Formula  Space group  Functional  Total oscillator strength density of the lowest-lying bright exciton [per nm³]  Exciton singlet–triplet splitting [meV]  First bright exciton's oscillator strength in its most strongly absorbed polarisation [per nm³]  BSE binding energy of the lowest singlet exciton [eV]  E(first bright exciton) − E(S_1) [meV]  Offset above S_1 of the lowest singlet exciton that is not optically dark [meV]
rhombohedral potassium cadmium bromide (K2Cd3Br8)  #166  the Bethe-Salpeter equation (on r²SCAN's bands)  2.05  164.3  3.1  0.726  231  231